First-principles data

formula  symmetry  case  theory  remark  density of electronic states g(E) within roughly 0.4 eV on either side of the Fermi level [states/eV per atom]
rhombohedral Co3NiSi4  R3  -  WC  -  0.352
tetragonal AuIn2  P4/nmm  V_In (q = 0) defect (next to 5 Au and 8 In), supercell of 24 atoms  DFT (LDA)  doubtful  0.387
ZrAl3-type Pd3Tl  I4/mmm  neutral Tl-on-Pd antisite (site 3 of 3), 32-atom cell  DFT-PBEsol  -  0.386
orthorhombic TaW2MoS8  Pmm2  -  revPBE  -  0.208